Computed values

PBEsol ΔSCF on r²SCAN+rVV10 geometries predicts that a C atom (in a molecule with no bond to the surface; bonded to 2 H and 2 C; one of 5 alike) of intact adsorbed (1,5-cyclooctadiene)(ethylcyclopentadienyl)iridium on α-cristobalite SiO2(101) with 4.9 Q³ silanols/nm² (adsorbate coverage of 0.61 per nm²) (remark: not checked against measurements) has a core-level C 1s binding-energy shift (relative to C bonded to 2 H and 2 C in gaseous Ir(EtCp)(cod), a mean over 5 such atoms) of 0.01 eV.

PBEsol on HSE06 geometries gives an O vacancy with added S (charge 0; 0.1 Å into the amorphous Al2O3 from the interface; nearest its centre are S at 0.0 Å, Zn at 2.2 Å and Zn at 2.3 Å) in a stack of a-Al2O3/a-InGaZn4O7 stack (remark: atoms' shifts narrowly missed their lab check; one small model of the interface; includes a wider rearrangement of the stack) a defect-induced Zn 2p core-level binding-energy shift without final-state effects, for an individual atom 2.2 Å from the defect centre of 0.21 eV, a defect-induced Zn 2p core-level binding-energy shift without final-state effects, for an individual atom 2.3 Å from the defect centre of 0.32 eV, a defect-induced Al 2p core-level binding-energy shift without final-state effects, for an individual atom 2.3 Å from the defect centre of -0.14 eV, a defect-induced Ga 2p core-level binding-energy shift without final-state effects, for an individual atom 2.3 Å from the defect centre of -0.08 eV, a defect-induced O 1s core-level binding-energy shift without final-state effects, for an individual atom 2.8 Å from the defect centre of -0.57 eV and a defect-induced initial-state O 1s binding-energy shift for one atom 3.0 Å from the defect center (lower-valued of 2 site types at that distance) of -0.51 eV.

r2SCAN gives a Ga atom (bonded to 5 O at 1.84 to 2.34 Å) in amorphous oxide with a metal composition of In:Ga:Zn = 2:3:1 (defect-free, melt-quenched sample 3) (remark: such values missed their lab check; a learned potential made the glass) a ⁷¹Ga quadrupolar coupling constant C_Q of -5.8 MHz and a quadrupolar asymmetry parameter η_Q of 0.29.

HSE06 gives a pair made of substitutional N and substitutional Al in silicon (μ_tot(q = 0) = 0 μB, μ_tot(q = -1) = 1 μB) a configuration coordinate displacement ΔQ for the 0/-1 transition of 4.55 amu^½ Å and a largest shift in atomic position between the relaxed 0 and -1 charge states of 0.58 Å.